Relaxed structures from a DFT study of these cases:
- WOCl4 adsorbed on a full inhibitor layer of (dimethylamino)trimethylsilane (bound by SiMe3(NMe2) + H* → SiC3H9* + C2H7N; 2.7 per nm²) on amorphous Al2O3 with 7.2 OH per nm²
- the reaction O-H* + WOCl4 → O-WOCl3* + HCl at a full inhibitor layer of (dimethylamino)trimethylsilane (bound by SiMe3(NMe2) + H* → SiC3H9* + C2H7N; 2.7 per nm²) on amorphous Al2O3 with 7.2 OH per nm²
- the reaction O-[C3H9Si]* + WOCl4 → O-WCl4(O[C3H9Si])* at a full inhibitor layer of (dimethylamino)trimethylsilane (bound by SiMe3(NMe2) + H* → SiC3H9* + C2H7N; 2.7 per nm²) on amorphous Al2O3 with 7.2 OH per nm²
- WOCl4 adsorbed on a full inhibitor layer of (dimethylamino)trimethylsilane (bound by SiMe3(NMe2) + H* → SiC3H9* + C2H7N; 2.7 per nm²), less one molecule per cell, on amorphous Al2O3 with 7.2 OH per nm²
- the reaction O-H* + WOCl4 → O-WOCl3* + HCl at a full inhibitor layer of (dimethylamino)trimethylsilane (bound by SiMe3(NMe2) + H* → SiC3H9* + C2H7N; 2.7 per nm²), less one molecule per cell, on amorphous Al2O3 with 7.2 OH per nm²
- the reaction O-[C3H9Si]* + WOCl4 → O-WOCl3* + [C3H9Si]Cl at a full inhibitor layer of (dimethylamino)trimethylsilane (bound by SiMe3(NMe2) + H* → SiC3H9* + C2H7N; 2.7 per nm²), less one molecule per cell, on amorphous Al2O3 with 7.2 OH per nm²

They can include metastable forms and reference structures, such as a clean host or a free molecule. Learned potentials proposed many of the starting structures, and made any amorphous part.

A slab (Al36C9Cl4H38O62Si3W), relaxed in r2SCAN+rVV10 with the first 52 atoms held:
153
Lattice="10.3634 0 0 -0.0736 10.699 0 0 0 30" pbc="T T F"
H 0.559 4.656 6
H 9.607 0.713 6.199
H 5.632 10.403 6.731
O 0.467 5.129 6.829
O 9.748 10.666 6.761
H 9.216 6.821 7.071
O 5.081 10.394 7.52
H 5.85 3.325 7.611
H 1.074 0.032 7.696
O 8.667 6.339 7.703
O 9.895 2.857 7.856
O 7.309 9.059 7.923
O 7.394 1.112 8.008
O 5.21 2.731 8.013
O 2.407 3.369 8.13
Al 9.449 4.684 8.081
Al 1.776 5.05 8.104
O 2.843 6.349 8.106
Al 8.641 10.293 8.097
O 1.708 0.529 8.281
Al 1.059 2.227 8.485
Al 5.694 1.061 8.626
O 7.882 4.029 8.639
O 9.609 8.793 8.656
Al 8.473 2.212 8.85
Al 5.698 9.097 8.78
Al 8.071 7.672 8.858
O 3.776 9.044 9.201
Al 3.864 3.176 9.336
O 0.419 4.942 9.326
O 9.387 0.712 9.424
Al 3.141 7.388 9.432
O 4.031 1.361 9.509
O 6.329 7.542 9.528
Al 2.936 10.63 9.5
O 5.972 10.427 9.972
Al 6.879 4.149 10.114
O 0.801 2.328 10.245
O 5.134 4.168 10.174
Al 10.305 8.272 10.16
O 1.593 7.613 10.329
O 9.011 7.104 10.36
O 7.605 2.534 10.503
O 2.728 4.054 10.619
Al 0.226 0.58 10.739
O 4.096 6.629 10.674
Al 0.954 4.024 10.781
O 1.936 10.629 10.955
O 7.274 5.504 11.122
Al 5.875 6.843 11.183
O 9.971 9.604 11.252
Al 4.009 4.947 11.604
Al 5.877 10.12 11.639
Al 8.89 5.926 11.701
O 10.063 4.552 11.952
Al 8.004 1.816 12.093
Al 1.997 7.279 12.083
O 9.724 1.307 12.208
O 6.373 8.456 12.191
O 4.381 10.542 12.5
O 6.866 0.554 12.587
O 2.473 5.648 12.563
O 5.24 5.968 12.612
O 0.29 7.449 12.678
Al 2.546 10.396 12.698
O 4.49 3.6 12.81
Al 10.098 9.148 12.901
O 2.752 8.53 13.076
O 7.6 3.117 13.177
O 2.295 1.442 13.302
O 8.628 5.94 13.506
O 0.888 10.239 13.536
Al 0.368 1.225 13.727
Al 3.501 2.551 13.796
Al 6.01 3.343 13.813
Al 9.702 4.352 13.826
Al 7.082 8.527 13.866
Al 5.364 0.241 14.031
O 8.829 8.624 13.967
Al 2.26 5.397 14.301
Al 5.15 6.15 14.313
O 0.213 2.891 14.364
Al 9.965 7.057 14.447
O 5.052 1.912 14.503
O 0.556 5.525 14.534
H 1.616 3.341 14.843
O 2.577 3.713 14.803
O 6.507 7.157 14.78
O 6.619 9.996 14.797
O 6.041 4.729 14.928
O 3.512 6.545 14.854
Al 2.86 8.325 14.95
O 3.848 10.015 14.897
O 9.42 0.849 14.965
Al 7.653 5.638 15.094
O 1.013 8.031 15.205
O 8.645 4.171 15.344
Al 8.023 10.677 15.716
Al 9.238 2.532 15.779
H 3.801 10.225 15.842
O 8.865 6.767 15.939
H 0.931 8.115 16.165
O 7.61 1.631 16.307
H 8.561 7.6 16.346
O 3.043 8.412 16.706
O 8.419 9.513 16.928
H 6.998 1.886 17.002
H 0.736 5.602 17.044
H 5.999 7.17 17.12
H 5.65 10.036 17.088
O 10.166 2.611 17.227
H 2.195 4.651 17.39
H 0.618 0.509 17.465
H 1.249 9.58 17.59
H 4.764 6.022 17.692
C 1.26 5.032 17.814
C 5.262 6.973 17.903
H 4.394 0.155 17.956
Si 4.036 8.388 17.989
C 5.002 9.996 17.967
C 0.582 10.299 18.068
Si 0.19 3.626 18.432
Si 9.226 9.647 18.365
H 8.405 4.858 18.473
H 9.828 7.236 18.506
H 1.523 5.711 18.628
Cl 5.013 2.871 18.668
H 5.8 6.866 18.848
H 5.643 10.105 18.842
H 1.04 10.571 19.022
H 8.261 1.1 19.056
C 9.296 7.952 19.137
C 8.993 4.304 19.212
H 2.085 2.281 19.268
H 8.295 7.549 19.315
C 8.427 0.128 19.528
H 8.37 3.497 19.605
H 2.373 7.447 19.579
C 3.074 8.284 19.585
C 1.2 2.727 19.735
H 2.501 9.192 19.764
H 7.394 10.445 19.88
H 9.206 4.987 20.038
H 9.815 7.99 20.099
H 0.649 1.927 20.233
H 9.049 0.301 20.411
H 3.753 8.145 20.432
H 1.519 3.439 20.502
Cl 4.092 5.147 20.642
Cl 4.319 0.741 20.931
W 4.735 2.982 20.959
O 6.317 3.092 21.488
Cl 3.555 3.056 22.919

A slab (Al36C9Cl4H38O62Si3W), relaxed in r2SCAN+rVV10 with the first 52 atoms held:
153
Lattice="10.3634 0 0 -0.0736 10.699 0 0 0 30" pbc="T T F"
H 0.559 4.656 6
H 9.607 0.713 6.199
H 5.632 10.403 6.731
O 0.467 5.129 6.829
O 9.748 10.666 6.761
H 9.216 6.821 7.071
O 5.081 10.394 7.52
H 5.85 3.325 7.611
H 1.074 0.032 7.696
O 8.667 6.339 7.703
O 9.895 2.857 7.856
O 7.309 9.059 7.923
O 7.394 1.112 8.008
O 5.21 2.731 8.013
O 2.407 3.369 8.13
Al 9.449 4.684 8.081
Al 1.776 5.05 8.104
O 2.843 6.349 8.106
Al 8.641 10.293 8.097
O 1.708 0.529 8.281
Al 1.059 2.227 8.485
Al 5.694 1.061 8.626
O 7.882 4.029 8.639
O 9.609 8.793 8.656
Al 8.473 2.212 8.85
Al 5.698 9.097 8.78
Al 8.071 7.672 8.858
O 3.776 9.044 9.201
Al 3.864 3.176 9.336
O 0.419 4.942 9.326
O 9.387 0.712 9.424
Al 3.141 7.388 9.432
O 4.031 1.361 9.509
O 6.329 7.542 9.528
Al 2.936 10.63 9.5
O 5.972 10.427 9.972
Al 6.879 4.149 10.114
O 0.801 2.328 10.245
O 5.134 4.168 10.174
Al 10.305 8.272 10.16
O 1.593 7.613 10.329
O 9.011 7.104 10.36
O 7.605 2.534 10.503
O 2.728 4.054 10.619
Al 0.226 0.58 10.739
O 4.096 6.629 10.674
Al 0.954 4.024 10.781
O 1.936 10.629 10.955
O 7.274 5.504 11.122
Al 5.875 6.843 11.183
O 9.971 9.604 11.252
Al 4.009 4.947 11.604
Al 5.878 10.122 11.641
Al 8.891 5.928 11.705
O 10.067 4.556 11.955
Al 8.005 1.817 12.093
Al 1.992 7.279 12.085
O 9.725 1.31 12.201
O 6.372 8.455 12.19
O 4.378 10.535 12.505
O 6.868 0.557 12.583
O 2.474 5.65 12.564
O 5.237 5.97 12.615
O 0.283 7.443 12.678
Al 2.542 10.39 12.692
O 4.501 3.596 12.8
Al 10.094 9.143 12.902
O 2.745 8.529 13.081
O 7.608 3.117 13.181
O 2.297 1.435 13.294
O 8.63 5.935 13.514
O 0.885 10.238 13.529
Al 0.368 1.222 13.716
Al 3.505 2.546 13.778
Al 6.014 3.337 13.812
Al 9.705 4.353 13.829
Al 7.076 8.525 13.867
Al 5.348 0.233 14.04
O 8.824 8.622 13.97
Al 2.261 5.397 14.3
Al 5.149 6.15 14.318
O 0.217 2.888 14.353
O 5.049 1.909 14.498
O 0.56 5.529 14.546
Al 9.961 7.055 14.457
H 1.617 3.336 14.819
O 2.578 3.709 14.774
O 6.509 7.153 14.781
O 6.606 9.995 14.791
O 9.412 0.84 14.94
O 6.042 4.724 14.927
O 3.507 6.551 14.861
O 3.856 10.001 14.919
Al 2.847 8.327 14.96
Al 7.654 5.629 15.101
O 0.996 8.051 15.198
O 8.658 4.167 15.355
Al 8.008 10.686 15.695
Al 9.257 2.52 15.769
H 3.82 10.175 15.872
O 8.86 6.766 15.952
H 0.877 8.24 16.139
O 7.614 1.645 16.292
H 8.539 7.601 16.341
O 3.003 8.449 16.722
O 8.348 9.527 16.924
H 7.063 1.89 17.039
H 1.3 5.404 17.106
H 5.871 7.074 17.064
O 10.232 2.525 17.188
H 2.553 4.156 17.291
H 4.595 5.894 17.452
H 5.682 9.897 17.549
H 0.7 0.087 17.731
C 1.731 4.671 17.796
C 5.111 6.794 17.798
Si 3.917 8.214 18.043
H 0.931 9.056 17.983
C 4.928 9.767 18.332
Si 0.431 3.461 18.389
H 8.838 4.981 18.372
C 0.402 9.928 18.371
H 4.287 10.655 18.367
Si 8.924 9.688 18.463
H 2.154 5.213 18.645
H 5.626 6.549 18.729
Cl 5.669 3.341 18.765
H 8.645 1.397 18.867
H 8.9 7.25 18.899
C 9.373 4.416 19.141
H 7.161 0.5 19.243
C 8.25 0.481 19.311
H 2.059 1.838 19.338
H 5.458 9.715 19.285
H 1.991 7.324 19.378
H 7.404 8.001 19.447
C 8.487 8.133 19.39
H 0.825 10.133 19.357
H 8.664 3.727 19.606
C 2.898 7.894 19.584
C 1.198 2.395 19.718
H 9.706 5.119 19.909
H 0.484 1.671 20.114
H 2.6 8.827 20.064
H 3.489 7.324 20.306
H 8.512 0.488 20.374
H 8.875 8.154 20.412
H 1.541 3.017 20.549
O 3.631 4.432 20.857
Cl 4.593 1.424 21.025
W 5.104 3.648 20.977
Cl 6.631 5.337 21.02
Cl 5.421 3.479 23.239

A slab (Al36C9Cl4H38O62Si3W), relaxed in r2SCAN+rVV10 with the first 52 atoms held:
153
Lattice="10.3634 0 0 -0.0736 10.699 0 0 0 30" pbc="T T F"
H 0.559 4.656 6
H 9.607 0.713 6.199
H 5.632 10.403 6.731
O 0.467 5.129 6.829
O 9.748 10.666 6.761
H 9.216 6.821 7.071
O 5.081 10.394 7.52
H 5.85 3.325 7.611
H 1.074 0.032 7.696
O 8.667 6.339 7.703
O 9.895 2.857 7.856
O 7.309 9.059 7.923
O 7.394 1.112 8.008
O 5.21 2.731 8.013
O 2.407 3.369 8.13
Al 9.449 4.684 8.081
Al 1.776 5.05 8.104
O 2.843 6.349 8.106
Al 8.641 10.293 8.097
O 1.708 0.529 8.281
Al 1.059 2.227 8.485
Al 5.694 1.061 8.626
O 7.882 4.029 8.639
O 9.609 8.793 8.656
Al 8.473 2.212 8.85
Al 5.698 9.097 8.78
Al 8.071 7.672 8.858
O 3.776 9.044 9.201
Al 3.864 3.176 9.336
O 0.419 4.942 9.326
O 9.387 0.712 9.424
Al 3.141 7.388 9.432
O 4.031 1.361 9.509
O 6.329 7.542 9.528
Al 2.936 10.63 9.5
O 5.972 10.427 9.972
Al 6.879 4.149 10.114
O 0.801 2.328 10.245
O 5.134 4.168 10.174
Al 10.305 8.272 10.16
O 1.593 7.613 10.329
O 9.011 7.104 10.36
O 7.605 2.534 10.503
O 2.728 4.054 10.619
Al 0.226 0.58 10.739
O 4.096 6.629 10.674
Al 0.954 4.024 10.781
O 1.936 10.629 10.955
O 7.274 5.504 11.122
Al 5.875 6.843 11.183
O 9.971 9.604 11.252
Al 4.009 4.947 11.604
Al 5.88 10.121 11.641
Al 8.89 5.925 11.706
O 10.068 4.552 11.96
Al 8.004 1.816 12.091
Al 1.995 7.289 12.085
O 9.725 1.314 12.2
O 6.37 8.45 12.186
O 4.376 10.533 12.498
O 6.871 0.555 12.579
O 2.471 5.658 12.554
O 5.238 5.969 12.614
O 0.288 7.453 12.69
Al 2.54 10.392 12.701
O 4.499 3.596 12.797
Al 10.086 9.15 12.904
O 2.752 8.528 13.09
O 7.607 3.114 13.182
O 2.284 1.445 13.279
O 8.63 5.937 13.514
O 0.881 10.238 13.538
Al 0.357 1.222 13.717
Al 3.495 2.55 13.772
Al 6.011 3.332 13.811
Al 9.704 4.352 13.836
Al 7.068 8.514 13.862
Al 5.323 0.232 14.038
O 8.817 8.625 13.973
Al 2.26 5.409 14.286
Al 5.149 6.142 14.316
O 0.208 2.88 14.383
O 5.038 1.91 14.493
O 0.559 5.53 14.548
Al 9.966 7.062 14.463
H 1.607 3.344 14.792
O 2.568 3.724 14.752
O 6.505 7.147 14.788
O 6.569 9.977 14.774
O 9.385 0.825 14.927
O 6.04 4.718 14.928
O 3.511 6.545 14.861
O 3.798 10.041 14.905
Al 2.865 8.328 14.975
Al 7.653 5.63 15.103
O 1.017 8.047 15.224
O 8.651 4.167 15.355
Al 7.971 10.674 15.673
Al 9.193 2.502 15.763
H 3.712 10.291 15.839
O 8.86 6.771 15.95
H 1.973 1.191 16.155
O 7.554 1.633 16.233
H 0.892 8.215 16.169
H 8.527 7.61 16.322
O 3.099 8.426 16.73
H 3.301 2.197 16.757
H 6.957 1.911 16.937
H 1.208 4.974 16.874
O 8.278 9.497 16.895
C 2.413 1.638 17.054
H 6.005 6.998 17.185
O 10.052 2.457 17.256
H 0.683 10.238 17.407
H 4.704 5.813 17.457
H 2.726 0.811 17.695
H 5.706 9.888 17.688
C 1.561 4.545 17.816
C 5.179 6.717 17.844
Si 1.133 2.724 17.935
H 2.631 4.741 17.921
Si 3.972 8.147 18.066
H 0.772 8.589 18.059
C 0.387 9.597 18.24
Cl 5.346 2.869 18.323
Si 8.897 9.583 18.42
C 4.986 9.663 18.481
H 1.045 5.086 18.616
H 4.358 10.543 18.64
H 8.749 1.308 18.844
Cl 8.032 4.425 18.79
H 5.616 6.495 18.826
H 8.772 7.149 18.825
H 0.903 9.958 19.13
H 7.271 0.447 19.323
C 8.362 0.401 19.314
C 8.414 8.041 19.345
H 2.212 6.945 19.377
H 5.557 9.507 19.401
H 7.333 7.956 19.46
C 2.944 7.731 19.572
C 1.101 2.276 19.748
H 0.765 1.253 19.915
H 2.416 8.599 19.967
W 6.257 3.998 20.139
H 2.098 2.378 20.186
H 0.428 2.939 20.299
H 8.857 8.042 20.345
H 8.698 0.395 20.355
H 3.61 7.368 20.36
Cl 4.087 4.376 20.745
O 6.766 2.728 21.099
Cl 6.832 5.793 21.42

A slab (Al36C9H38O61Si3), relaxed in r2SCAN+rVV10 with the first 52 atoms held:
147
Lattice="10.3634 0 0 -0.0736 10.699 0 0 0 27.5" pbc="T T F"
H 0.559 4.656 6
H 9.607 0.713 6.199
H 5.632 10.403 6.731
O 0.467 5.129 6.829
O 9.748 10.666 6.761
H 9.216 6.821 7.071
O 5.081 10.394 7.52
H 5.85 3.325 7.611
H 1.074 0.032 7.696
O 8.667 6.339 7.703
O 9.895 2.857 7.856
O 7.309 9.059 7.923
O 7.394 1.112 8.008
O 5.21 2.731 8.013
O 2.407 3.369 8.13
Al 9.449 4.684 8.081
Al 1.776 5.05 8.104
O 2.843 6.349 8.106
Al 8.641 10.293 8.097
O 1.708 0.529 8.281
Al 1.059 2.227 8.485
Al 5.694 1.061 8.626
O 7.882 4.029 8.639
O 9.609 8.793 8.656
Al 8.473 2.212 8.85
Al 5.698 9.097 8.78
Al 8.071 7.672 8.858
O 3.776 9.044 9.201
Al 3.864 3.176 9.336
O 0.419 4.942 9.326
O 9.387 0.712 9.424
Al 3.141 7.388 9.432
O 4.031 1.361 9.509
O 6.329 7.542 9.528
Al 2.936 10.63 9.5
O 5.972 10.427 9.972
Al 6.879 4.149 10.114
O 0.801 2.328 10.245
O 5.134 4.168 10.174
Al 10.305 8.272 10.16
O 1.593 7.613 10.329
O 9.011 7.104 10.36
O 7.605 2.534 10.503
O 2.728 4.054 10.619
Al 0.226 0.58 10.739
O 4.096 6.629 10.674
Al 0.954 4.024 10.781
O 1.936 10.629 10.955
O 7.274 5.504 11.122
Al 5.875 6.843 11.183
O 9.971 9.604 11.252
Al 4.009 4.947 11.604
Al 5.878 10.124 11.642
Al 8.891 5.922 11.705
O 10.067 4.547 11.959
Al 8.005 1.816 12.091
Al 1.995 7.288 12.084
O 9.727 1.315 12.202
O 6.367 8.453 12.187
O 4.376 10.534 12.505
O 6.871 0.556 12.58
O 2.471 5.656 12.552
O 5.238 5.968 12.613
O 0.286 7.449 12.685
Al 2.538 10.393 12.7
O 4.5 3.595 12.796
Al 10.088 9.146 12.903
O 2.748 8.531 13.089
O 7.613 3.117 13.182
O 2.288 1.441 13.295
O 8.629 5.929 13.513
O 0.879 10.238 13.538
Al 0.356 1.22 13.722
Al 3.5 2.55 13.777
Al 6.014 3.333 13.806
Al 9.697 4.34 13.835
Al 7.069 8.515 13.862
Al 5.329 0.231 14.044
O 8.818 8.622 13.97
Al 2.259 5.406 14.283
Al 5.15 6.143 14.316
O 0.214 2.878 14.392
O 5.045 1.91 14.493
O 0.556 5.523 14.537
Al 9.966 7.055 14.457
H 1.612 3.345 14.8
O 2.573 3.723 14.762
O 6.508 7.145 14.783
O 6.58 9.979 14.781
O 9.38 0.831 14.931
O 6.042 4.717 14.924
O 3.509 6.545 14.853
O 3.816 10.03 14.919
Al 2.862 8.325 14.973
Al 7.654 5.625 15.101
O 1.014 8.04 15.219
O 8.652 4.158 15.364
Al 7.983 10.664 15.686
Al 9.211 2.501 15.784
O 8.863 6.763 15.944
H 3.759 10.236 15.865
H 0.895 8.196 16.166
H 2.319 1.549 16.3
O 7.566 1.619 16.28
H 8.533 7.601 16.321
O 3.089 8.42 16.727
H 1.043 5.044 16.815
O 8.303 9.483 16.9
H 7.041 1.845 17.049
H 5.993 6.96 17.175
C 2.521 1.858 17.331
H 3.47 2.4 17.337
O 10.077 2.441 17.272
H 4.648 5.808 17.309
H 0.656 10.372 17.5
H 5.773 9.778 17.627
C 1.367 4.713 17.804
C 5.144 6.654 17.791
H 2.643 0.942 17.912
Si 1.082 2.874 18.023
H 2.41 5.003 17.952
Si 3.984 8.111 18.046
H 0.854 8.702 18.066
C 0.391 9.666 18.292
Si 8.902 9.547 18.436
C 5.039 9.611 18.422
H 0.759 5.267 18.526
H 4.433 10.513 18.537
H 5.539 6.302 18.747
H 8.754 7.092 18.732
H 8.749 1.256 18.913
H 0.859 10.016 19.214
C 8.442 7.966 19.312
C 8.34 0.344 19.355
H 7.25 0.404 19.352
H 2.159 7.027 19.374
H 5.597 9.476 19.352
H 7.367 7.885 19.485
C 2.954 7.749 19.567
C 0.968 2.525 19.854
H 2.498 8.648 19.981
H 0.801 1.467 20.061
H 0.152 3.086 20.314
H 3.603 7.327 20.339
H 8.942 7.911 20.282
H 8.663 0.312 20.399
H 1.895 2.816 20.355

A slab (Al36C9H38O61Si3), relaxed in r2SCAN+rVV10 with the first 52 atoms held:
147
Lattice="10.3634 0 0 -0.0736 10.699 0 0 0 27.5" pbc="T T F"
H 0.559 4.656 6
H 9.607 0.713 6.199
H 5.632 10.403 6.731
O 0.467 5.129 6.829
O 9.748 10.666 6.761
H 9.216 6.821 7.071
O 5.081 10.394 7.52
H 5.85 3.325 7.611
H 1.074 0.032 7.696
O 8.667 6.339 7.703
O 9.895 2.857 7.856
O 7.309 9.059 7.923
O 7.394 1.112 8.008
O 5.21 2.731 8.013
O 2.407 3.369 8.13
Al 9.449 4.684 8.081
Al 1.776 5.05 8.104
O 2.843 6.349 8.106
Al 8.641 10.293 8.097
O 1.708 0.529 8.281
Al 1.059 2.227 8.485
Al 5.694 1.061 8.626
O 7.882 4.029 8.639
O 9.609 8.793 8.656
Al 8.473 2.212 8.85
Al 5.698 9.097 8.78
Al 8.071 7.672 8.858
O 3.776 9.044 9.201
Al 3.864 3.176 9.336
O 0.419 4.942 9.326
O 9.387 0.712 9.424
Al 3.141 7.388 9.432
O 4.031 1.361 9.509
O 6.329 7.542 9.528
Al 2.936 10.63 9.5
O 5.972 10.427 9.972
Al 6.879 4.149 10.114
O 0.801 2.328 10.245
O 5.134 4.168 10.174
Al 10.305 8.272 10.16
O 1.593 7.613 10.329
O 9.011 7.104 10.36
O 7.605 2.534 10.503
O 2.728 4.054 10.619
Al 0.226 0.58 10.739
O 4.096 6.629 10.674
Al 0.954 4.024 10.781
O 1.936 10.629 10.955
O 7.274 5.504 11.122
Al 5.875 6.843 11.183
O 9.971 9.604 11.252
Al 4.009 4.947 11.604
Al 5.879 10.119 11.639
Al 8.889 5.925 11.7
O 10.065 4.554 11.952
Al 8.002 1.815 12.093
Al 1.999 7.282 12.086
O 9.723 1.307 12.204
O 6.372 8.454 12.19
O 4.382 10.543 12.497
O 6.87 0.549 12.59
O 2.476 5.651 12.566
O 5.24 5.968 12.613
O 0.293 7.454 12.684
Al 2.548 10.397 12.699
O 4.487 3.602 12.809
Al 10.096 9.152 12.902
O 2.756 8.531 13.081
O 7.594 3.116 13.172
O 2.293 1.445 13.298
O 8.631 5.944 13.503
O 0.889 10.239 13.535
Al 0.368 1.226 13.721
Al 3.497 2.553 13.795
Al 6.007 3.345 13.811
Al 9.707 4.356 13.825
Al 7.079 8.524 13.866
Al 5.362 0.242 14.031
O 8.826 8.63 13.968
Al 2.262 5.402 14.304
Al 5.149 6.152 14.315
O 0.21 2.89 14.361
Al 9.969 7.06 14.449
O 5.05 1.914 14.498
O 0.558 5.527 14.537
O 2.578 3.716 14.806
O 6.508 7.153 14.779
O 6.604 9.986 14.8
O 9.412 0.844 14.948
H 1.62 3.345 14.852
O 6.038 4.729 14.93
O 3.513 6.549 14.863
O 3.837 10.033 14.894
Al 2.864 8.332 14.959
Al 7.652 5.641 15.088
O 1.019 8.029 15.213
O 8.641 4.17 15.334
Al 8.022 10.662 15.7
Al 9.227 2.524 15.759
H 3.773 10.257 15.834
O 8.867 6.765 15.934
H 0.943 8.097 16.176
O 7.592 1.619 16.279
H 8.563 7.598 16.343
O 3.049 8.441 16.713
O 8.429 9.496 16.903
H 6.988 1.885 16.973
H 0.678 5.554 17.061
O 10.13 2.59 17.221
H 6.206 7.877 17.228
H 5.247 10.615 17.514
H 2.112 4.634 17.559
H 1.183 9.644 17.593
H 0.561 0.575 17.691
H 5.222 6.461 17.663
C 1.142 5.018 17.893
C 5.487 7.485 17.949
H 3.693 0.326 18.106
Si 3.952 8.549 18.057
C 0.527 10.296 18.174
C 4.472 10.352 18.244
H 8.274 4.906 18.253
Si 0.027 3.622 18.449
Si 9.174 9.605 18.376
H 9.843 7.21 18.495
H 1.327 5.731 18.698
H 5.982 7.433 18.923
C 8.751 4.315 19.04
H 8.195 1.035 19.096
C 9.258 7.896 19.112
H 8.265 7.457 19.231
H 0.997 10.434 19.152
H 4.887 10.561 19.233
H 8.068 3.509 19.324
C 8.251 0.02 19.497
H 1.8 2.278 19.555
H 2.977 6.913 19.627
C 3.006 8.004 19.573
H 1.979 8.369 19.586
H 7.161 10.342 19.627
C 0.854 2.727 19.867
H 8.868 4.966 19.91
H 9.727 7.928 20.099
H 0.222 1.927 20.261
H 8.708 0.087 20.488
H 3.501 8.361 20.48
H 1.066 3.418 20.687

A slab (Al36C9H38O61Si3), relaxed in r2SCAN+rVV10 with the first 52 atoms held:
147
Lattice="10.3634 0 0 -0.0736 10.699 0 0 0 27.5" pbc="T T F"
H 0.559 4.656 6
H 9.607 0.713 6.199
H 5.632 10.403 6.731
O 0.467 5.129 6.829
O 9.748 10.666 6.761
H 9.216 6.821 7.071
O 5.081 10.394 7.52
H 5.85 3.325 7.611
H 1.074 0.032 7.696
O 8.667 6.339 7.703
O 9.895 2.857 7.856
O 7.309 9.059 7.923
O 7.394 1.112 8.008
O 5.21 2.731 8.013
O 2.407 3.369 8.13
Al 9.449 4.684 8.081
Al 1.776 5.05 8.104
O 2.843 6.349 8.106
Al 8.641 10.293 8.097
O 1.708 0.529 8.281
Al 1.059 2.227 8.485
Al 5.694 1.061 8.626
O 7.882 4.029 8.639
O 9.609 8.793 8.656
Al 8.473 2.212 8.85
Al 5.698 9.097 8.78
Al 8.071 7.672 8.858
O 3.776 9.044 9.201
Al 3.864 3.176 9.336
O 0.419 4.942 9.326
O 9.387 0.712 9.424
Al 3.141 7.388 9.432
O 4.031 1.361 9.509
O 6.329 7.542 9.528
Al 2.936 10.63 9.5
O 5.972 10.427 9.972
Al 6.879 4.149 10.114
O 0.801 2.328 10.245
O 5.134 4.168 10.174
Al 10.305 8.272 10.16
O 1.593 7.613 10.329
O 9.011 7.104 10.36
O 7.605 2.534 10.503
O 2.728 4.054 10.619
Al 0.226 0.58 10.739
O 4.096 6.629 10.674
Al 0.954 4.024 10.781
O 1.936 10.629 10.955
O 7.274 5.504 11.122
Al 5.875 6.843 11.183
O 9.971 9.604 11.252
Al 4.009 4.947 11.604
Al 5.878 10.119 11.639
Al 8.89 5.925 11.7
O 10.064 4.553 11.952
Al 8.003 1.815 12.093
Al 1.998 7.281 12.085
O 9.723 1.308 12.205
O 6.371 8.454 12.19
O 4.383 10.541 12.499
O 6.87 0.549 12.59
O 2.475 5.651 12.565
O 5.24 5.967 12.612
O 0.292 7.453 12.682
Al 2.547 10.396 12.699
O 4.488 3.601 12.81
Al 10.095 9.151 12.902
O 2.755 8.53 13.08
O 7.597 3.115 13.175
O 2.293 1.443 13.3
O 8.631 5.942 13.504
O 0.889 10.238 13.537
Al 0.367 1.225 13.723
Al 3.498 2.552 13.795
Al 6.008 3.344 13.812
Al 9.704 4.354 13.825
Al 7.079 8.524 13.866
Al 5.362 0.241 14.032
O 8.826 8.629 13.967
Al 2.261 5.399 14.303
Al 5.149 6.151 14.314
O 0.21 2.889 14.363
Al 9.968 7.058 14.447
O 5.049 1.913 14.501
O 0.557 5.525 14.536
H 1.618 3.343 14.849
O 2.577 3.714 14.805
O 6.508 7.153 14.779
O 6.605 9.987 14.803
O 6.039 4.728 14.931
O 3.513 6.546 14.86
O 3.837 10.03 14.897
O 9.411 0.844 14.95
Al 2.864 8.328 14.957
Al 7.652 5.641 15.09
O 1.018 8.027 15.212
O 8.642 4.171 15.338
Al 8.021 10.666 15.702
Al 9.228 2.525 15.763
H 3.772 10.256 15.836
O 8.868 6.766 15.935
H 0.936 8.096 16.173
O 7.592 1.621 16.283
H 8.564 7.599 16.343
O 3.055 8.428 16.709
O 8.429 9.504 16.909
H 6.994 1.882 16.985
H 0.653 5.555 17.048
O 10.128 2.59 17.227
H 6.213 7.805 17.231
H 2.11 4.66 17.518
H 5.292 10.548 17.498
H 0.593 0.564 17.649
H 5.179 6.403 17.585
H 1.203 9.627 17.556
C 1.141 5.029 17.871
C 5.472 7.402 17.924
Si 3.966 8.506 18.048
H 3.763 0.287 18.138
C 0.558 10.287 18.139
C 4.531 10.294 18.246
H 8.283 4.883 18.295
Si 0.051 3.622 18.449
Si 9.197 9.626 18.37
H 9.798 7.216 18.512
H 1.329 5.747 18.671
H 5.948 7.287 18.902
H 8.336 1.107 19.075
C 8.79 4.315 19.08
C 9.254 7.928 19.135
H 1.041 10.43 19.11
H 4.974 10.479 19.226
H 8.252 7.522 19.291
H 8.122 3.515 19.409
C 8.319 0.092 19.48
H 1.859 2.286 19.503
H 1.972 8.311 19.547
H 3.008 6.887 19.646
C 3.009 7.975 19.564
H 7.206 10.48 19.594
C 0.916 2.724 19.842
H 8.936 4.991 19.926
H 9.753 7.962 20.107
H 0.302 1.916 20.245
H 8.767 0.131 20.476
H 3.475 8.37 20.471
H 1.144 3.411 20.662
